First-principles data

rev-vdW-DF2 gives an adatom of Ru on free-standing monolayer 2H-MoSe2 (remark: the same atoms are lower as another defect; not checked against measurements) a formation energy of the neutral defect relative to hcp Ru of 4.35 eV.
HSE06 hybrid DFT gives free-standing 2H-WS2 monolayer with Rh at the W site (remark: a hybrid suits the metal reservoir poorly; not checked against measurements) an E_form (neutral, vs. fcc Rh and bcc W) of 3.72 eV.
r2SCAN+rVV10 gives free-standing 2H-WSe2 monolayer with Hf at the W site (remark: a lower bound, as the guest's own compounds aren't counted; not checked against measurements) a formation enthalpy of the neutral defect, ΔH_f(q = 0), W-rich, Hf chemical potential set by hcp Hf of -1.02 eV and a formation enthalpy of the neutral defect, ΔH_f(q = 0), Se-rich, Hf chemical potential set by hcp Hf of -2.64 eV.
r2SCAN+rVV10 predicts that free-standing 2H-MoS2 monolayer with N at the S site (remark: not checked against measurements) has an E_f(q=0), references N2 gas and α-S of 1.89 eV.
HSE06 hybrid DFT predicts that vacancy–substitutional complex V_Te–Hf_Mo in a freestanding 2H-MoTe2 sheet (remark: a lower bound, as the guest's own compounds aren't counted; not checked against measurements) has a formation enthalpy of the neutral defect, ΔH_f(q = 0), Mo-rich, Hf chemical potential set by hcp Hf of 1.05 eV and a formation enthalpy of the neutral defect, ΔH_f(q = 0), Te-rich, Hf chemical potential set by hcp Hf of 0.55 eV.
r2SCAN+rVV10 predicts that F adatom on a freestanding GaTe monolayer (remark: the same atoms are lower as another defect; not checked against measurements) has an E_f(q = 0), F2 gas reference of -1.59 eV.
r2SCAN+rVV10 gives free-standing single layer of 1T-SnS2 with one adsorbed potassium atom (remark: depends on the cell's size; not checked against measurements) an E_f(q = 0), μ_K = μ(bcc K) of -1.99 eV.
rev-vdW-DF2 predicts that substitutional Os on the Pt site in freestanding 1T-PtSe2 monolayer (remark: a lower bound, as the guest's own compounds aren't counted; not checked against measurements) has a formation enthalpy of the neutral defect, ΔH_f(q = 0), Pt-rich, Os chemical potential set by hcp Os of 1.96 eV and a formation enthalpy of the neutral defect, ΔH_f(q = 0), Se-rich, Os chemical potential set by hcp Os of 1.08 eV.
HSE06 hybrid DFT gives Ge on B's site in free-standing monolayer h-BN (remark: depends on the cell's size; a lower bound, as the guest's own compounds aren't counted; not checked against measurements) an E_form of the neutral defect, B-rich, Ge reference: diamond-structure bulk of 4.87 eV and an E_form of the neutral defect, N-rich, Ge reference: diamond-structure bulk of 2.20 eV.
HSE06 hybrid DFT gives substitutional Sn on the In site in freestanding InSe monolayer (remark: not checked against measurements) a formation energy when neutral (from α-Sn and solid In) of 1.50 eV.
r2SCAN+rVV10 gives substitutional Sn on the Hf site in freestanding 1T-HfS2 monolayer (remark: a lower bound, as the guest's own compounds aren't counted; not checked against measurements) a formation energy of the neutral defect (Hf-rich, Sn from α-Sn) of 4.33 eV and a formation energy of the neutral defect (S-rich, Sn from α-Sn) of -0.88 eV.
rev-vdW-DF2 gives Al on Sn's site in free-standing monolayer 1T-SnSe2 (remark: a carrier spreads over the cell; not checked against measurements) a formation energy when neutral (from fcc Al and α-Sn) of -0.36 eV.